Calculated properties

the aqueous cleavage of the Si-F bond of Si(SiH3)3-F (a cluster model of silicon after a halogen's etch) by water (helped by HF), 3 further explicit waters, etchant at 1 mol/L, associative path; r2SCAN-D4/SMD//B3LYP-D4 (remark: this method missed its lab check); Gibbs free energy change from the separated reactants to the product complex at 25 °C 29.1 kJ/mol
aqueous reaction Si(CH$_{3}$)$_{2}$(OH)-OH + H2O (Si–O cleavage, low-k organosilicate cluster model), 3 further explicit waters, in pure water, associative path; DLPNO-CCSD(T)/CBS//B3LYP-D4 plus ωB97M-V/SMD solvation (remark: this method missed its lab check); Gibbs free energy change from the separated reactants to the product complex at 25 °C 14.7 kJ/mol
Si–N bond rupture upon HF attack on the silicon nitride model compound Si(NH$_{2}$)$_{2}$(OH)-NHSiH$_{3}$ in aqueous media, 1 further explicit water, etchant at 1 mol/L, associative path; r2SCAN-D4/SMD//B3LYP-D4 (remark: this method missed its lab check); Gibbs free energy change from the separated reactants to the product complex at 25 °C -85.3 kJ/mol
the aqueous cleavage of the Si-Si bond of Si(OH)3-SiH2SiH3 (a cluster model of silicon) by F⁻, 3 further explicit waters, etchant at 1 mol/L, associative path; PBE0-D3(BJ)/SMD//B3LYP-D4 (remark: this method missed its lab check); Gibbs free energy change from the separated reactants to the product complex at 25 °C -65.7 kJ/mol
the aqueous cleavage of the Sn-O bond of Sn(OH)3-OSi(OH)3 (a cluster model of a silicate of Sn) by water, 3 further explicit waters, in pure water, hydrolysis; ωB97M-V/SMD//B3LYP-D4 (remark: this method missed its lab check; includes the metal's uptake of water; the metal may hold too few waters; forms with a further bridge, which can be much lower, were left out); Gibbs free energy change from the separated reactants to the product complex at 25 °C -29.0 kJ/mol
H$_{3}$PO$_{4}$-mediated Ti–O bond scission in the TiO$_{2}$ model cluster TiF$_{3}$-OTi(OH)$_{3}$ in water, 3 further explicit waters, etchant at 1 mol/L, a path on which the metal first binds the new group; ωB97M-V/C-PCM//B3LYP-D4 (remark: this method missed its lab check; includes the metal's uptake of water; the metal may hold too few waters; forms with a further bridge, which can be much lower, were left out); Gibbs free energy change from the separated reactants to the product complex at 25 °C -30.9 kJ/mol
H$_{3}$PO$_{4}$-aided Si-O hydrolysis step in the aqueous etching of borosilicate glass (cluster model Si(OH)$_{3}$-OB(OH)$_{2}$), 3 further explicit waters, etchant at 1 mol/L, associative path; ωB97M-V/SMD//B3LYP-D4 (remark: this method missed its lab check); Gibbs free energy change from the separated reactants to the product complex at 25 °C 19.5 kJ/mol
B–N bond rupture of B(NH$_{2}$)$_{2}$–NHB(NH$_{2}$)$_{2}$, a boron nitride cluster model, by water-solvated HF, 3 further explicit waters, etchant at 1 mol/L, associative path; DLPNO-CCSD(T)/CBS//B3LYP-D4 plus ωB97M-V/SMD solvation (remark: this method missed its lab check); Gibbs free energy change from the separated reactants to the product complex at 25 °C -42.4 kJ/mol
the aqueous cleavage of the Si-N bond of SiF3-NHSi(NH2)3 (a cluster model of silicon nitride) by water, 3 further explicit waters, in pure water, associative path; ωB97M-V/SMD//B3LYP-D4 (remark: this method missed its lab check); Gibbs free energy change from the separated reactants to the product complex at 25 °C -49.8 kJ/mol
the aqueous cleavage of the Si-N bond of Si(NHSiH3)2(OH)-NHSiH3 (a cluster model of silicon nitride) by HO2⁻ (keeping its O-O bond), 3 further explicit waters, etchant at 1 mol/L, associative path; r2SCAN-D4/SMD//B3LYP-D4 (remark: this method missed its lab check); Gibbs free energy change from the separated reactants to the product complex at 25 °C -21.6 kJ/mol
the aqueous cleavage of the Si-O bond of Si(OCH3)2(CH2OC(O)(CH2CH2CH3))-OCH3 by acid hydrolysis with H3O⁺, 3 further explicit waters, etchant at 1 mol/L, associative path; ωB97M-V/C-PCM//B3LYP-D4 (remark: this method missed its lab check; probably too high, as the hydronium must stay beside the bond); Gibbs free energy change from the separated reactants to the product complex at 25 °C 25.5 kJ/mol
aqueous scission of the zirconium–oxygen bond in Zr(OH)F$_{2}$-OZr(OH)$_{3}$ (a molecular model for ZrO$_{2}$) by HF in the presence of H$_{3}$O⁺, 3 further explicit waters, etchant at 1 mol/L, its parts already together, a path on which the metal first binds the new group; PBE0-D3(BJ)/SMD//B3LYP-D4 (remark: this method missed its lab check; includes the metal's uptake of water; the metal may hold too few waters; forms with a further bridge, which can be much lower, were left out); Gibbs free energy change from the separated reactants to the product complex at 25 °C -127.5 kJ/mol
Si-Si bond rupture of SiH(OH)-Si under attack by F⁻ (with NH$_{4}$⁺) in aqueous solution, on an edge of a ten-atom cage of silicon with H caps, as on a (100) face (cluster model), 3 further explicit waters, etchant at 1 mol/L, its parts already together, associative path; LC-ωPBE-D3(BJ)/SMD//B3LYP-D4 (remark: this method missed its lab check); Gibbs free energy change from the separated reactants to the product complex at 25 °C -35.7 kJ/mol
aqueous cleavage of the Si-N bond of the silicon oxynitride cluster model Si(OSiH$_{3}$)(NH$_{2}$)$_{2}$-NHSiH$_{3}$ by two HF, 3 further explicit waters, etchant at 1 mol/L, its parts already together, associative path; ωB97M-V/SMD//B3LYP-D4 (remark: this method missed its lab check); Gibbs free energy change from the separated reactants to the product complex at 25 °C -139.3 kJ/mol
aqueous cleavage of the Si-C bond of SiF3-CH=CH2 (a cluster model of a low-k film, as made or after a plasma) by water, 3 further explicit waters, in pure water, associative path; DLPNO-CCSD(T)/CBS//B3LYP-D4 plus ωB97M-V/SMD solvation (remark: this method missed its lab check); Gibbs free energy change from the separated reactants to the product complex at 25 °C -67.2 kJ/mol
HF-mediated Si–O bond scission in the SiO$_{2}$ model cluster Si(OH)$_{2}$F-OSiH$_{3}$ in water, 6 further explicit waters, etchant at 1 mol/L, associative path; ωB97M-V/C-PCM//B3LYP-D4 (remark: this method missed its lab check); Gibbs free energy change from the separated reactants to the product complex at 25 °C 19.1 kJ/mol